DFT results

r2SCAN+rVV10 predicts that a Pca2_1 ZrO₂ (001) slab in vacuum (2 cation layers) (polar c axis, bare surfaces, positive and negative faces defined by the polarization before relaxation) (remark: not checked against measurements; the film left that phase as it relaxed, and what it became depends on the search) has an excess stress per face along the cell's 5.06 Å edge (positive if tensile) of 0.77 N/m, an excess stress per face perpendicular to the cell's 5.06 Å edge (positive if tensile) of 1.60 N/m and a magnitude of the shear excess stress per face along the cell's 5.06 Å edge of 4.68 N/m.